DFT results

## amorphous InGaZnO4 quenched at 270 K/ps, O atom (bonded to 1 In, 1 Ga and 2 Zn; 3.76 Å from the defect) at an O vacancy (charge +2; the missing O was bonded to 2 In and 1 Zn; nearest metals Zn at 2.0 Å, In at 2.5 Å, In at 2.6 Å, Zn at 2.8 Å and Zn at 3.0 Å)
HSE06 on r²SCAN geometries results
remark: such values missed their lab check; a learned potential made the glass; includes a lasting rearrangement of the glass; the sign means little, as η is near 1
quadrupole coupling C_Q of ¹⁷O: 3.21 MHz